Calculated properties

SrFeTeO6 [P-31c] | r²SCAN+U | site moments (Fe) 3.40 μB